First-principles data

Q: What does r2SCAN give for CaZnAl in P$\bar{6}$m2, No. 187?
A: The magnetic moment is 0.00 μB/atom.